{"formula": "Pca2₁ ZrO2 with 6.25% Ge on the cation sites", "case": "(001) film, -1% biaxial strain, Zr30Ge2O64 SQS cell, homogeneous polarization switching via Pbcm with O crossing the cation planes", "xc": "HSE06 on r²SCAN+rVV10 geometries", "calculated electronic band gap (at the transition state) [eV]": 5.20}
{"formula": "monoclinic Hf0.5Zr0.5O2 (P21/c) alloyed with Ge and Ti at 6.25% and 6.25% of the metal sites, respectively", "case": "fully relaxed, single Hf14Zr14Ge2Ti2O64 SQS", "xc": "HSE06", "remark": "not checked against measurements", "calculated electronic band gap (counting any defect levels) [eV]": 4.72}
{"formula": "monoclinic ZrO2, space group P21/c, doped with iron (18.8% of cation sites) and containing 4.69% compensating oxygen vacancies", "case": "fully relaxed, single Zr26Fe6O61 SQS", "xc": "HSE06 on r²SCAN+rVV10 geometries", "remark": "not checked against measurements; an electronic state is unsure", "calculated electronic band gap (counting any defect levels) [eV]": 3.34}
{"formula": "monoclinic (P21/c) Hf0.5Zr0.5O2 with Y on 6.25% and Ti on 3.12% of cation sites and compensating vacancies on 1.56% of O sites", "case": "fully relaxed, single Zr15Hf14Y2TiO63 SQS", "xc": "HSE06", "remark": "not checked against measurements", "calculated electronic band gap (counting any defect levels) [eV]": 4.42}
{"formula": "Hf0.5Zr0.5O2:Si (6.25 cat%) in the monoclinic P21/c phase", "case": "lattice-matched to the polar phase's (001) plane under +3% biaxial strain, own minimum-energy orientation, cation disorder from a single Hf15Zr15Si2O64 SQS", "xc": "HSE06 on r²SCAN+rVV10 geometries", "remark": "not checked against measurements", "calculated electronic band gap (counting any defect levels) [eV]": 5.43}
{"formula": "polar orthorhombic Hf0.5Zr0.5O2 (space group 29) with cation-site Y at 6.25% and compensating O vacancies on 1.56% of the O sublattice", "case": "(001) film, -3% biaxial strain, one Hf15Zr15Y2O63 SQS, lowest-barrier unconstrained switching path found, 32 f.u.", "xc": "HSE06 on r²SCAN+rVV10 geometries", "calculated electronic band gap (at the transition state) [eV]": 5.11}
{"formula": "polar orthorhombic HfO2 (space group 29) with cation-site Mg at 3.12% and compensating O vacancies on 1.56% of the O sublattice", "case": "lattice-matched to the polar phase's (111) plane under +1% biaxial strain, own minimum-energy orientation, cation disorder from a single Hf31MgO63 SQS", "xc": "HSE06 on r²SCAN+rVV10 geometries", "remark": "not checked against measurements", "calculated electronic band gap (counting any defect levels) [eV]": 5.36}
{"formula": "planar-constrained hexagonal h-Al0.75Sc0.25N with 2.08% of the cations replaced by Ca and 2.08% by Zr", "case": "fully relaxed, single Al34Sc12ZrCaN48 SQS", "xc": "HSE06 on r²SCAN+rVV10 geometries", "remark": "this method missed its lab check", "calculated electronic band gap (counting any defect levels) [eV]": 3.04}
{"formula": "180° domain boundary on (10-10) in wurtzite AlN", "case": "zigzag polarity-inversion boundary (IDB*), +1% strain along both axes perpendicular to the polar axis", "xc": "r²SCAN+rVV10", "remark": "not checked against measurements; small changes of the gap are unreliable", "calculated electronic band gap (of a single domain, on the supercell's k-mesh) [eV]": 4.68, "calculated electronic band gap (with the walls, on the supercell's k-mesh) [eV]": 4.56, "valence band edge relative to the single-domain value [eV]": 0.08, "conduction band edge energy referenced to the single-domain conduction band edge [eV]": -0.03}
{"formula": "wurtzite-structure AlN with 50% of its cation sites occupied by Sc", "case": "(0001) film, -1% biaxial strain, one Al24Sc24N48 SQS, lowest-barrier unconstrained switching path found, 48 f.u.", "xc": "HSE06 on r²SCAN+rVV10 geometries", "calculated electronic band gap (at the transition state) [eV]": 3.32}
{"formula": "perovskite-type SrTiO3", "case": "(001) film clamped to the lattice of SrMoO3, space group Ima2", "xc": "LDA", "remark": "not checked against measurements", "calculated electronic band gap [eV]": 2.18}
{"formula": "t-phase (P42/nmc) Hf0.5Zr0.5O2 with an uncompensated O-vacancy concentration of 3.12% of O sites", "case": "lattice-matched to the polar phase's (111) plane under 0% biaxial strain, own minimum-energy orientation, cation disorder from a single Hf16Zr16O62 SQS", "xc": "HSE06 on r²SCAN+rVV10 geometries", "remark": "not checked against measurements", "calculated electronic band gap (counting any defect levels) [eV]": 1.92}